DFT (PBEsol) predicts that a substitutional As impurity at the S site (site 1 of 3) in a sheet of ordered HfPtS1.5Se2.5 (1 in 9) has a total magnetic moment per cell of 1 Bohr magnetons and a maximum site-projected spin moment of 0.304 Bohr magnetons.